rVV10 predicts that C18H4Cl4As4S4 (No. 2) (-1.5% strain applied along the [001] axis) has an electron band mass of 3.07 m0.